TASK gives a freestanding sheet of ordered InTe0.5Se0.5 [P-3m1] (layer count 1) a mean electron effective mass of 0.23 m_e.
HSE06 gives Hf substituting for Zr (8-fold site) in Zr5Pb3Te [P63/mcm] (1 in 20) a density of states within about 0.4 eV of the Fermi level of 0.358 states/eV per atom.
HSE06 predicts that Au6InBi5 [R32] (remark: doubtful) has an energy of mixing from AuBi and AuIn in the P63/mmc structure of 7.429 meV/atom.
HSE06 predicts that Zr3IrRhNiAl3 [P3] has a density of states within about 0.4 eV of the Fermi level of 0.403 states/eV per atom.
BEEF-vdW predicts that Sc substituting for Hf in HfTaB4 [P6/mmm] (1 in 4) has a substitution energy of -0.45 eV.
WC predicts that Sr4Ru2CoNiSi4 [I-42m] has a calculated band gap of 0.00 eV.
WC predicts that Li3Ba3SbBi2 [P-62m] has a formation energy of -0.94 eV/atom.
MEAM (force field) predicts that the (100) facet of CoPt5 [Cmmm] (7.7 Å thick layer) has a surface energy of 2.29 J/m2.
LDA predicts that the (010) surface of Ba3LaO4 [C2/m] (9.4 Å film) has a density of states within about 0.2 eV of the Fermi level of 0.372 states/eV per atom.
PBEsol gives Ga substituting for Pt in L12 Pt3In [Pm-3m] (1 in 24) a density of states within about 0.4 eV of the Fermi level of 0.557 states/eV per atom.
HSE06 predicts that the (110) surface of MgSc2Ir [Fm-3m] (7.0 Å film) has a calculated band gap of 0.00 eV.
HSE06 predicts that a (001)-oriented film of BaNiGe (thickness ≈ 8 Å, indices referred to the ordered cell) has a density of states within about 0.2 eV of the Fermi level of 0.435 states/eV per atom.
vdW-DF2 gives the (001) facet of Zr6N2O [Pnnm] (19.5 Å thick layer) a work function of 3.49 eV.
r2SCAN predicts that the (100) facet of Zr2AuC [Cmcm] (8.1 Å thick layer) has a calculated band gap of 0.00 eV.
GAM gives the (11-20) surface of RaPbTeO6 [P312] (11.0 Å film) an electron affinity of 5.11 eV.
HSE06 gives In3Al5PAs7 [Cm] a calculated widest gap near the Fermi level of 1.415 eV and a calculated gap between filled and empty levels of 1.415 eV.